First-principles data

r²SCAN+SOC gives tetragonal MgInZr₈Ag₂ (I4/mmm) a calculated band gap of 0.00 eV.